Simulation summary

| crystal | space group | method | average volume per atom [Å³ per atom] |
|---|---|---|---|
| Ca2MnCoO6 | P4/mmm | PET-OMat-S (machine-learned potential) | 11.0 |